First-principles data

NASICON-type PbTi4P6O24, neutral V_Ti (site 2 of 2), supercell of 35 atoms | revPBE | total magnetization of the cell: 4 Bohr magnetons | largest local magnetic moment (spin contribution): 0.565 Bohr magnetons
Hf1 S6 Zr2 [P-3m1, no. 164], Bi_Hf, 1 of 4 replaced | SCAN (remark: doubtful) | total magnetization of the cell: 0.106 Bohr magnetons | largest local magnetic moment (spin contribution): 0.014 Bohr magnetons
M'-type yttrium tantalate, P_O (4-fold site), P doping level: 6.25% | GGA-PBEsol (remark: doubtful) | total magnetization of the cell: 1 Bohr magnetons
HfSeS [P3m1], Al substituting for Hf (site 1 of 2), 1 in 8 | GGA-PBE (remark: doubtful) | total magnetization of the cell: 0.000 Bohr magnetons | largest local magnetic moment (spin contribution): 0.000 Bohr magnetons
α-chromia, Zn_Cr, 1 of 16 replaced | r2SCAN meta-GGA | total magnetization of the cell: 2 Bohr magnetons | largest local magnetic moment (spin contribution): 2.804 Bohr magnetons
Ta2VO6 [P42/mnm], neutral V vacancy, 36-atom cell | GGA-PBE | total magnetization of the cell: 6.997 Bohr magnetons | largest local magnetic moment (spin contribution): 2.041 Bohr magnetons
Sn2SiGe3 [P3m1], neutral Sn vacancy (site 1 of 4), 36-atom cell | GGA-PBEsol (remark: doubtful) | total magnetization of the cell: 0.201 Bohr magnetons | largest local magnetic moment (spin contribution): 0.012 Bohr magnetons
Ga1 N3 Sc2 [P-3m1, no. 164], neutral V_Ga, supercell of 24 atoms | GGA-PBE (remark: doubtful) | total magnetization of the cell: 0.159 Bohr magnetons | largest local magnetic moment (spin contribution): 0.016 Bohr magnetons